Computed values

Mn2CdHgS3Se (Pm); HSE06 hybrid DFT (remark: not the ground state); magnetic moment 1.2 μ_B/atom
RuIr (Pmma); GGA-PBEsol; electronic DOS in a window of about ±0.2 eV centered on the Fermi energy 0.892 states/eV per atom; mean magnitude of the group velocity on the Fermi surface 5.143 10⁵ m/s; ħω_p (directional average) 8.222 eV; ⟨ρλ⟩ (orientational average) 4.915 10⁻¹⁶ Ω m²
BaTa2O6 (P-31m), +1.6% biaxial strain in the (0001) plane; HSE06 hybrid DFT; computed band gap E$_g$ 5.6 eV [experiment: unstrained BaTa2O6 (orthorhombic): band gap 4.1 eV]
Cu$_3$TaS$_3$Te (R3m), +1.12% shear strain between [0001] and [1-100]; PET-MAD-S 1.6 (machine-learned potential) (remark: without LO-TO splitting); highest Γ-point phonon frequency 417 cm^-1